Ir2KGeP in I4mm, No. 107; r2SCAN meta-GGA; volume 21.4 Å³/atom
Y4PSe3 in I4/mmm, No. 139; r2SCAN meta-GGA; shear modulus 47.4 GPa; Young's modulus 120 GPa; Poisson ratio 0.26; density 5.47 g/cm³; hydrostatic bulk modulus 83.9 GPa; universal anisotropy index 1.4